DFT-PBEsol gives the point defect Zr_Pt× (next to 8 Mg and 4 Pt) in tetragonal Mg2 Pt3 Zr1 in P4/mmm (supercell of 24 atoms) a density of states within about 0.4 eV of the Fermi energy of 0.606 states/eV per atom.

DFT-r2SCAN gives the point defect Cl_S in hexagonal S1 Sc2 in P6_3mc (1 of 8 replaced) (remark: doubtful: the average over energy may be far from the value at the Fermi level itself, and can even change the other way) a density of states within about 0.4 eV of the Fermi energy of 0.921 states/eV per atom.

optB88-vdW predicts that Sc4CuTe in P21/m has a density of states within about 0.4 eV of the Fermi energy of 1.151 states/eV per atom.

rev-vdW-DF2 predicts that a neutral Se interstitial in Ta2W2S3Se5 in Pm (24-atom cell) (remark: doubtful: the cells may differ in a second way, such as a distortion that only some of them made, so their differences needn't come from the stated change) has a density of states within about 0.4 eV of the Fermi energy of 0.327 states/eV per atom.

DFT-PBEsol predicts that the point defect V_Na× in orthorhombic Na1 O6 Ru2 Sr1 in Pmc2_1 (supercell of 40 atoms) (remark: doubtful) has a density of states within about 0.4 eV of the Fermi energy of 0.695 states/eV per atom, a spin polarization around the Fermi energy of 9.78 % and a net μ_spin per cell of 7.497 Bohr magnetons.

r²SCAN+SOC predicts that hexagonal Ag5 Au1 in P-62m has a density of states within about 0.4 eV of the Fermi energy of 0.269 states/eV per atom.

vdW-DF-cx gives the point defect Ti_Zr in trigonal dizirconium carbide (Zr2C) in P-3m1 (Ti doping level: 25%) a density of states within about 0.4 eV of the Fermi energy of 0.867 states/eV per atom.

HLE17 predicts that orthorhombic Al2 Cu2 Nb1 Ta1 in Amm2 has a density of states within about 0.4 eV of the Fermi energy of 0.734 states/eV per atom.